{"compound": "diamond (C)", "system": "substitutional technetium, M_tot = 2 μ_B at q = +1, M_tot = 1 μ_B at q = 0", "method": "DD-r²SCAN", "remark": "such values missed their lab check", "emission bandwidth at 0 K for electron capture by a center of charge +1 [eV]": 0.15, "emission linewidth at 0 K for hole capture by the 0 charge state [eV]": 0.15}
{"compound": "3C-SiC", "system": "carbon–oxygen complex (C(Si)–O(C)), 3C polytype, charge +2, C3v symmetry, local vibrational mode: the only one, 2-fold degenerate", "method": "RPBE at r²SCAN's lattice", "remark": "may lie within the host's longitudinal optical band", "harmonic wavenumber ν̃ [1/cm]": 1020}
{"compound": "rutile GeO2", "system": "argon in an interstitial position, in the lowest-energy configuration along its migration path", "method": "PBEsol", "remark": "not checked against measurements", "minimum principal component of the elastic dipole tensor for q = 0 (positive = expansive) [eV]": 15.9, "second-largest principal component of the elastic dipole tensor for charge state 0 (positive if the defect expands the lattice) [eV]": 32.6, "elastic dipole tensor, max. principal value (q = 0, > 0 for expansion) [eV]": 32.6}
{"compound": "amorphous Ga-Zn oxide (Ga:Zn = 1:2)", "system": "Zn atom (with a share of the trapped electrons; neighbours O at 1.89, 2.03 and 2.28 Å; nearest metal Zn at 2.47 Å; 3.88 Å from the defect) at interstitial H (charge -1; as a hydroxyl; nearest metals Zn at 2.4 Å, Zn at 2.4 Å, Zn at 2.7 Å, Zn at 2.9 Å and Ga at 3.3 Å)", "method": "r2SCAN", "remark": "such values missed their lab check; a learned potential made the glass; metals trap two of the electrons, and in HSE06 such forms are almost never as stable as charge +1; includes a lasting rearrangement of the glass", "C_Q (e²qQ/h) of ⁶⁷Zn [MHz]": 32.9, "quadrupolar asymmetry parameter η_Q": 0.60}